## Fe3S8 in R-3, neutral S vacancy (3-fold site), 33-atom cell, S-rich
GGA-PBEsol results
formation energy E$_{f}$: 2.0 eV

## MoRu$_{6}$, film with its surfaces parallel to the (001) planes, approx. thickness: 12 Å, orientation: {210} (parent cubic basis), substitution: Co for outermost Ru
N12 results
density of states within about 0.2 eV of the Fermi energy: 1.260 states/eV per atom
spin polarization P close to the Fermi level: -13.38 %
highest spin magnetic moment among all atomic sites: 1.101 μ_B

## monoclinic CaLaAgTe$_{3}$ in P2$_{1}$/m
GGA-PBEsol results
lattice constant a: 8.848 Å
b lattice parameter: 4.327 Å
cell length c: 9.686 Å
mass density: 6.142 g/cm^3
mean nearest-neighbour (NN) spacing: 2.974 Å
β angle of the conventional unit cell: 102.5 °

## monoclinic BeHg$_{3}$Te$_{3}$S in Pm
HSE results
remark: doubtful: it includes the strain energy of another functional's geometry
energy of mixing ΔE$_{mix}$ (reference states: BeHg$_{3}$Te$_{4}$ and BeHg$_{3}$S$_{4}$, both in space group Amm2): 26.21 meV/atom

## triclinic TiAlNb$_{2}$C$_{4}$ in P-1, V$_{\mathrm{Ti}}^{×}$, pure-element reservoirs, 32-atom supercell
r²SCAN results
formation energy E$_{f}$: 7.7 eV

## InGa3Te2Se2 in Cm, sheet, 1 layer
rev-vdW-DF2 results
electron effective mass m*: 0.15 m_0

## (100) tetragonal Sc$_{5}$SbTe$_{4}$ surface in I4/m, 9.2 Å slab
GGA-PBEsol results
density of states within about 0.2 eV of the Fermi energy: 0.680 states/eV per atom

## hexagonal Ti$_{2}$W$_{2}$AlC$_{3}$ in P-6m2
HLE17 results
density of states within about 0.4 eV of the Fermi energy: 0.587 states/eV per atom